Calculated properties

Compound; Method; Migration barrier [eV]; Trap's binding energy [eV]
H in Rh with 220 ppm Ir at 165 °C; DFT (PBE); 0.480; -0.0126